At the HSE level, tetragonal YZrAs(1 0 0) surface in I4/mmm (slab thickness = 4.0 Å) shows a density of states within about 0.2 eV of the Fermi energy of 1.030 states/eV per atom.
According to HSEsol, tetragonal Mg2La3Ag(1 1 0) surface in P4/mmm (slab thickness = 11.0 Å) has a density of states within about 0.2 eV of the Fermi energy of 0.875 states/eV per atom.
At the WC level, monoclinic Pd2Au3Sn2(1 0 0) surface in C2/m (slab thickness = 9.2 Å) (remark: doubtful) shows a density of states within about 0.2 eV of the Fermi energy of 0.285 states/eV per atom.
At the r2SCAN+D3(BJ)-ATM level, orthorhombic Ag2AsS3(0 1 0) surface in Imm2 (slab thickness = 5.7 Å) shows a density of states within about 0.2 eV of the Fermi energy of 0.171 states/eV per atom.
At the GGA-PBEsol level, monoclinic KRuPb2O6(0 1 0) surface in P2_1/c (slab thickness = 9.4 Å) shows a density of states within about 0.2 eV of the Fermi energy of 0.302 states/eV per atom and a maximum site-projected spin moment of 0.849 μ_B.
At the r²SCAN level, Heusler TiPd2Al(1 1 0) surface in Fm-3m (slab thickness = 10.9 Å) shows a density of states within about 0.2 eV of the Fermi energy of 0.697 states/eV per atom.
At the optPBE-vdW level, tetragonal Sc5RuAl4(1 1 0) surface in P4/mmm (slab thickness = 4.7 Å) shows a density of states within about 0.2 eV of the Fermi energy of 0.866 states/eV per atom.
At the r²SCAN level, a (10-11)-cut slab of Fe3AlGe (slab thickness of about 8 Å, indexed in the ordered cell, Al atoms nearest the surface replaced with Ga) shows a density of states within about 0.2 eV of the Fermi energy of 0.552 states/eV per atom, a spin polarization ratio near the Fermi energy of -27.57 % and a maximum site-projected spin moment of 2.834 μ_B.